DFT results

Q: What does r²SCAN+rVV10 give for SnMoN2 in P-6m2, no. 187?
A: The density is 8.41 g/cm³, the energy above competing phases is 259 meV/atom, the cohesive energy is 4.88 eV/atom and the states at Fermi level is 0.26 per eV per atom.

Q: What does r²SCAN+U give for BaCuFeF6 in P21/c?
A: The density is 4.75 g/cm³ and the energy above competing phases is 73 meV/atom.

Task: estimate the r²SCAN+U result for MgW3O8 in P2/m, no. 10.
Answer: volume 11.4 Å³ per atom

Q: What does r²SCAN+U give for BiFe2SbO6 in Cmc2_1, no. 36?
A: The largest atomic moment is 3.79 μB, the magnetisation is 0.00 T and the lead of parallel spins over the best other order is -164.9 meV per magnetic atom.